Calculated properties

formula  symmetry  case  theory  remark  result
HfTiCl8  P2  -  r²SCAN+rVV10  -  bulk modulus B 15 GPa
AlCu3  P4/mmm, tetragonal  neutral antisite Al on the Cu sublattice (Al(Cu)) (site 2 of 2), 32-atom cell, Al-rich  WC  doubtful: it includes the strain energy of another functional's geometry  defect formation enthalpy ΔH_f -0.34 eV
Ge3Si  P3m1  -  PBE  -  calculated largest gap near E_F 0.241 eV; calculated electronic gap between occupied and empty levels 0.241 eV
Cu4O3S  -  sheet  PBEsol  doubtful: the average over energy may be far from the value at the Fermi level itself, and can even change the other way  N(E) within ~0.4 eV of E_F 0.454 states/eV per atom
Fe3Ge  Pm-3m  neutral Ge-on-Fe antisite, 32-atom cell  PBE  -  average outward movement of the atoms coordinating the defect site 0.027 Å; maximum change in position of a host atom 0.127 Å
IrMo  P-6m2, hexagonal  neutral antisite Ir on the Mo sublattice (Ir(Mo)), 36-atom cell  PBEsol  -  N(E) within ~0.4 eV of E_F 0.760 states/eV per atom
FH2La  P6/mmm, hexagonal  neutral vacant F site (Va(F)), 32-atom cell  RPBE  -  net spin magnetization integrated over the cell 1 μB; highest spin magnetic moment among all atomic sites 0.356 μB
TaMo3N4  P-6m2  -  PBEsol  -  bulk modulus B 374 GPa
CGe4Si3  R3m, rhombohedral  (11-20) face, 7.5 Å film  LDA  doubtful: it includes the strain energy of another functional's geometry  surface energy per unit area 0.97 J/m²
ruthenium metal  Fm-3m, cubic  (001) face, 3.8 Å film  PET-OMAD-S (machine-learned potential)  -  surface energy per unit area 3.05 J/m²
2H-cadmium(II) iodide  -  sheet, 2 layers  PBE+D3(BJ)  -  cleavage energy 0.23 J/m²
η-AuSn4  Ccce  (001) surface, 9.7 Å film  PBEsol  -  nearest-neighbor distance averaged over all atoms 2.779 Å; film thickness measured between the outermost atomic centers 8.667 Å; separation of the closest pair of atoms 2.731 Å
scheelite zirconium germanate  -  (001) face, 8.0 Å film  PBE  -  VBM depth below vacuum 7.49 eV
carbon  Fmmm, orthorhombic  sheet, 1 layer  rVV10  -  nearest-neighbor distance averaged over all atoms 1.426 Å; distance between the outermost atomic planes 0.000 Å; cell parameter a 2.470 Å
C2SiZr  P6_3mc, hexagonal  (11-20) face, 8.2 Å film  HSE06@PBE  -  VBM depth below vacuum 4.01 eV
orthorhombic PdS2  Pbca  (010) surface, 11.2 Å film  PBE  doubtful  N(E) within ~0.2 eV of E_F 0.189 states/eV per atom